DFT results

Ag2CuPS4(100) surface (I-4), 11.1 Å thin film / PBEsol / ionization potential: 5.70 eV
Rb2PdSSe(100) surface (Cmc21), 7.4 Å thin film / r2SCAN+D3(BJ)-ATM / ionization potential: 2.84 eV
SnGeBi2Se5 (Cm), (010) surface, 8.7 Å film / optB86b-vdW / ionization potential: 4.87 eV
BeZnTe2(11-20) surface (P3m1), 6.2 Å thin film / HLE17 / ionization potential: 6.80 eV
HgZnSe2(100) surface (Pna21), 3.6 Å thin film / BLYP+D3 / ionization potential: 5.30 eV
FrPbCO3F (P-6m2), (11-20) surface, 13.5 Å film / HSE06 / ionization potential: 6.23 eV
GaTaO4 (Pbcn), (010) surface, 11.6 Å film / PBEsol / ionization potential: 7.06 eV
K2PdS2(100) surface (Immm), 7.2 Å thin film / HSE06 / ionization potential: 3.19 eV